[DFT (r2SCAN)] rhombohedral Cu₃ScSe₃ (R3̄, rhombohedral): E_f = -0.78 eV atom⁻¹
[r2SCAN+rVV10] monoclinic La₂GaN₃ (C2/c, monoclinic): E_f = -1.33 eV atom⁻¹
[DFT (r2SCAN)] rhombohedral Y₁₆Hf₁₅SiO₅₆ (R3̄m, rhombohedral): E_f = -3.80 eV atom⁻¹
[DFT (r2SCAN)] trigonal CaAlGe₂ (P3̄m1, trigonal): E_f = -0.50 eV atom⁻¹